Computed values

ordered Hf<sub>0.6</sub>Ti<sub>0.4</sub>S<sub>0.8</sub>Se<sub>1.2</sub> [Cm, monoclinic], 2D sheet, 1-layer
functional: HSE06+D3(BJ)
calculated bandgap energy: 0.89 eV

TiGeO<sub>4</sub> (110) surface [C2/m, monoclinic], film 10.5 angstroms in thickness
functional: DFT (PBEsol)
ionization potential (IP): 7.54 eV

americium(III) chloride (AmCl<sub>3</sub>) [P6<sub>3</sub>/m, hexagonal]
functional: HSE06 hybrid DFT
remark: doubtful
calculated bandgap energy: 2.29 eV

Sn<sub>2</sub>Si<sub>5</sub>CGe<sub>6</sub> [P1, triclinic], neutral vacancy on the Si sublattice (site 2 of 3), periodic cell with 42 atoms
functional: HSE06 hybrid DFT
calculated largest gap near E<sub>F</sub>: 0.297 eV
calculated occupied-unoccupied gap: 0.000 eV

PtNiCu<sub>2</sub> [I4/mmm, tetragonal], Ni-site Pd, sublattice concentration 1/8
functional: r2SCAN+rVV10
remark: doubtful: it includes the strain energy of another functional's geometry
energy of substitution: -0.25 eV

Zr<sub>2</sub>Sn<sub>3</sub>S<sub>7</sub>Se<sub>3</sub> [Cm, monoclinic], 2D sheet, 1-layer
functional: HSE06+D3
E<sub>vac</sub> − E<sub>CBM</sub>: 5.11 eV

Lu2Si2O7 [P43212]
functional: SevenNet-0 (machine-learned potential)
E<sub>f</sub>: -3.30 eV atom⁻¹

palladium(II) bromide (PdBr<sub>2</sub>) [P4<sub>2</sub>/mnm, tetragonal], Br-site Se, doped with 6.25% selenium
functional: rev-vdW-DF2
length of lattice vector a: 6.200 Å
unit cell dimension c: 3.873 Å
average distance from the impurity site to the 3 nearest atoms: 2.507 Å
relative change in volume per atom: -0.165 %

ordered Mg<sub>0.5</sub>Cd<sub>0.25</sub>Hg<sub>0.25</sub>Te [Amm2, orthorhombic], neutral Li interstitial defect, 32-atom supercell, referenced to the pure elements
functional: DFT-LDA
remark: doubtful: it includes the strain energy of another functional's geometry
ΔE<sub>f</sub>: -0.50 eV

Zr2PtGa3 [P63/mmc], neutral Ga vacancy, 36-atom cell
functional: r2SCAN meta-GGA
density of states N(E) averaged over approximately E<sub>F</sub> ± 0.4 eV: 0.769 states/eV per atom

NbAl<sub>2</sub>W<sub>12</sub> [I4/m, tetragonal]
functional: HSE06 hybrid DFT
atomic volume: 15.8 A^3/atom

InNiO<sub>3</sub> (11-20) surface [R3c, rhombohedral], film 10.4 angstroms in thickness
functional: EV93
total magnetic moment per atom: 0.20 Bohr magnetons per atom

Sr<sub>4</sub>Mg<sub>3</sub>Al (110) surface [P4/mmm, tetragonal], film 5.7 angstroms in thickness
functional: r2SCAN+rVV10
remark: doubtful: it includes the strain energy of another functional's geometry
surface energy per unit area: 0.58 J/m²

ordered Hf<sub>1.5</sub>Zr<sub>0.5</sub>BiAs (11-20) surface [P3m1, trigonal], film 9.8 angstroms in thickness
functional: DFT (PBEsol)
workfunction: 4.03 eV

Mg<sub>2</sub>Rh<sub>3</sub>Ge<sub>2</sub> (10-11) surface [R-3m, rhombohedral], film 3.6 angstroms in thickness
functional: HSE06 hybrid DFT
workfunction: 3.71 eV

Bi<sub>3</sub>Sb<sub>5</sub>O<sub>14</sub> [P1, triclinic]
functional: r2SCAN meta-GGA
photon energy at which the absorption coefficient reaches 10 μm⁻¹: 3.375 eV
reflectance at 589 nm: 16.80 %
optical constant n at 589 nm: 2.376
imaginary part of the refractive index at 589 nm: 0.157
optical constant n at 193 nm: 2.312
imaginary part of the refractive index at 193 nm: 1.374

Ti2TaGe6 [C222], (001) surface, 6.7 Å film
functional: r2SCAN meta-GGA
surface energy per unit area: 1.66 J/m²

InPS2Se2 [P1], Bi substituting for S (site 1 of 2), 1 in 12
functional: MS-B86bl
net μ<sub>spin</sub> per cell: 1 Bohr magnetons
highest spin moment of any atom: 0.372 Bohr magnetons

Si<sub>2</sub>GeO<sub>6</sub> [C2, monoclinic]
functional: r2SCAN meta-GGA
atomic volume: 12.9 A^3/atom

ilmenite-type sodium manganese trichloride, neutral vacancy on the Na sublattice, periodic cell with 30 atoms
functional: DFT (PBEsol)
net μ<sub>spin</sub> per cell: 29 Bohr magnetons
highest spin moment of any atom: 4.441 Bohr magnetons

In<sub>11</sub>SnSe<sub>12</sub> [Cm, monoclinic]
functional: r2SCAN+SOC
density of states N(E) averaged over approximately E<sub>F</sub> ± 0.4 eV: 0.158 states/eV per atom

LuScAg4O8 [I-4]
functional: TM
remark: doubtful: it includes the strain energy of another functional's geometry
ΔH<sub>mix</sub> relative to ScAg<sub>2</sub>O<sub>4</sub> (I41/a) and LuAg<sub>2</sub>O<sub>4</sub> (I41/a): 1.454 meV per atom

Sc<sub>3</sub>Rh<sub>2</sub>Pt [P4/mmm, tetragonal], Sc-site Ti (next to 4 Pt and 4 Rh), doped with 16.7% titanium
functional: r2SCAN meta-GGA
remark: doubtful: the k-mesh, or the interpolation on it, may be too coarse
length of lattice vector a: 3.250 Å
unit cell dimension c: 9.454 Å

TiPtAg [P2/m, monoclinic]
functional: DFT (PBEsol)
mean Ti–neighbor distance (12 nearest neighbors): 2.833 Å